Calculated properties

reaction Mo(PhMe)2(g) + 28/3 O3(g) → Mo(s) + 14 CO2(g) + 8 H2(g) by ωB97M(2) with measured sublimation enthalpies (remark: the same calculation in ωB97M-V missed its lab check) → ΔH$_r$ at 298 K -75.52 eV
reaction Ru(C2H5)Cp(CO)2(g) + 7 NH3(g) → Ru(s) + 7 HCN(g) + 2 CO(g) + 12 H2(g) by ωB97M(2) with measured sublimation enthalpies (remark: the same calculation in ωB97M-V missed its lab check) → ΔH$_r$ at 298 K 13.60 eV